Calculated properties

Compound; System; Method; Remark; Result
GaSb (space group F-43m) doped with Zn to 1.1×10²¹ cm⁻³ (6.25% substitution of Ga); periodic array of neutral dopants, at the undoped r2SCAN+rVV10 lattice, no spin-orbit coupling; HSE06 on r2SCAN geometries; this method missed its lab check; "computed change in the band gap (undoped host with as many holes in jellium) -0.028 eV; rise of the absorption edge (undoped host with as many holes in jellium) 0.669 eV; optical effective mass (undoped host with as many holes in jellium) 0.349 m_e; unscreened plasma energy (undoped host with as many holes in jellium) 2.08 eV"
CdTe (F-43m) with P on 6.25% of the Te sites (9.0×10²⁰ cm⁻³); periodic array of neutral dopants, at the undoped r2SCAN+rVV10 lattice, no spin-orbit coupling; r2SCAN; the same calculation in HSE06 missed its lab check; "computed change in the band gap (undoped host with as many holes in jellium) 0.028 eV; rise of the absorption edge (undoped host with as many holes in jellium) 0.413 eV; optical effective mass (undoped host with as many holes in jellium) 0.644 m_e; unscreened plasma energy (undoped host with as many holes in jellium) 1.39 eV"
AlP (F-43m) with S on 6.25% of the P sites (1.5×10²¹ cm⁻³); periodic array of neutral dopants, at the undoped r2SCAN lattice, no spin-orbit coupling; LAK on r2SCAN geometries; the same calculation in HSE06 missed its lab check; "computed change in the band gap (undoped host with as many electrons in jellium) -0.013 eV; optical effective mass (undoped host with as many electrons in jellium) 0.483 m_e; unscreened plasma energy (undoped host with as many electrons in jellium) 2.08 eV"
BAs (space group F-43m) doped with S to 2.3×10²¹ cm⁻³ (6.25% substitution of As); periodic array of neutral dopants, at the undoped r2SCAN lattice, no spin-orbit coupling; LAK on r2SCAN geometries; the same calculation in HSE06 missed its lab check; "computed change in the band gap (undoped host with as many electrons in jellium) -0.019 eV; optical effective mass (undoped host with as many electrons in jellium) 0.419 m_e; unscreened plasma energy (undoped host with as many electrons in jellium) 2.74 eV"